compound	space group	theory	result
orthorhombic Li2S3Ti	No. 44	r2SCAN+rVV10	magnetization M 0.00 μB/atom
orthorhombic BrLaSe	No. 62	r2SCAN+rVV10	magnetization M 0.00 μB/atom
TlF	Fm-3m	HSE06 hybrid DFT	calculated smallest valence-to-conduction band separation at the same k-point 3.02 eV
full-Heusler Ga2IrLi	-	anisotropic Eliashberg theory in PBEsol, with spin-orbit coupling	superconducting critical temperature from the anisotropic Eliashberg equations with spin-orbit interaction 3.9 K